DFT results

Stillinger-Weber (force field) gives Hg2CdSeTe2 (Imm2) a lowest optical phonon at the zone centre (negative if imaginary) of 47.29 cm⁻¹.
PBE gives Ti2NbN3 (Immm) ((100)-plane biaxial strain: +2%) a longest distance from N to its first shell of neighbours of 2.214 Å and a strain normal to the (100) plane of -1.280 %.
rigid-ion Morse (force field) predicts that MnGeO3 (R3c) (remark: doubtful) has a shear modulus (Hill average) of 114.4 GPa, a Young's modulus (Hill average) of 290.7 GPa, a Poisson's ratio (Hill average) of 0.270, a longitudinal speed of sound in a polycrystal of 7.879 km/s, a transverse speed of sound in a polycrystal of 4.421 km/s and an elastic Debye temperature of 680.8 K. As measured, MnGeO3 (ilmenite structure, R-3) has a longitudinal speed of sound of 6.96 km/s (polycrystal) and a transverse speed of sound of 3.61 km/s (polycrystal). As measured, MnGeO3 (orthopyroxene (enstatite type), Pbca) has a Debye temperature of 230 K (calorimetric, from heat capacity between 15.6 and 29 K).
PBEsol predicts that ordered In0.75Ga0.25P (R3m) (uniaxial strain ∥ [0001]: -1.5%) has a hole mass (harmonic mean over directions) of 0.206 m_e, an energy relative to the unstrained cell of 2.048 meV/atom and a uniaxial stress, positive in tension of -1.773 GPa.
r²SCAN predicts that CaPd2As2 (I4/mmm) has a lattice constant a of 4.305 Å, a lattice constant c of 10.23 Å, a density of 7.056 g/cm³, a mean distance to the nearest neighbour of 2.649 Å, a shortest distance from Ca to its first shell of neighbours of 3.282 Å and a longest distance from Ca to its first shell of neighbours of 3.342 Å. In the lab, it shows a = 4.299, c = 10.102 Å.
PBEsol gives ordered Sn1.5Ge0.5C (P63mc) a density of states within about 0.4 eV of the Fermi level of 0.196 states/eV per atom.
r2SCAN+rVV10 gives ordered Ti0.25Zr0.75O2 (I4/mmm) a computed smallest direct gap of 2.152 eV.
LDA gives La2FeAlO6 (P4/mmm) a density of states within about 0.2 eV of the Fermi level of 0.254 states/eV per atom, a spin polarisation near the Fermi level of -58.09 % and a largest spin moment on one atom of 1.997 μB.
vdW-DF-cx gives WO3 (Cmcm) (remark: doubtful) a hole mass (harmonic mean over directions) of 1.574 m_e.
vdW-DF2 gives PtSeTe (P3m1) (pressure: 2 GPa) (remark: doubtful: it relaxed to a cell whose proportions differ from the given one's by over 8%) a lowest optical phonon at the zone centre (negative if imaginary) of 116.8 cm⁻¹.
PBEsol gives Ge2TiSnO6 (I4mm) (pressure: 6 GPa) a volume of 12.2 Å³/atom.
r²SCAN predicts that Lu2AgTl (Fm-3m) (pressure: 1.5 GPa) (remark: doubtful: the pseudopotential, basis or grid may have caused an error; without LO-TO splitting) has a highest zone-center phonon of 103 cm-1.
PBEsol gives ordered In0.5Ga0.5P0.5As0.5 (P3m1) (remark: doubtful: the gap is so narrow that the bands may be crossed or inverted) a computed band gap of 0.06 eV.
PET-OMat-S (machine-learned potential) gives ordered Hf0.5Ti0.5NbN2 (P2/m) a formation energy of -1.38 eV/atom.
MACE-MPA-0 (machine-learned potential) gives 2H-SiC (P63mc) a formation energy of -0.27 eV/atom. When SiC (phase not stated) is measured, the formation enthalpy is -65.3 kJ/mol (298 K, marked uncertain).
MACE-MPA-0 (machine-learned potential) predicts that TiCr3O6 (R3) has a bulk modulus of 155 GPa.